DFT results

- alpha-cristobalite SiO$_2$ (101) surface carrying 4.9 × 10¹⁴ single silanols/cm², loss peak (mostly the O-H stretch of weakly hydrogen-bonded OH bonded to Si; the higher in wavenumber of 2 such) in the infrared difference spectrum (after less before, reacting groups only, field normal to the surface, 20 cm-1 line width) of the step O-H* + HfCp2Me2 → O-Hf(C5H5)2Me* + CH4, lateral cell size 1.6 nm²: r²SCAN+rVV10 (remark: not checked against measurements; the product may have lower forms) infrared intensity lost (per cell, as that of one line of the same height) 8.4 km/mol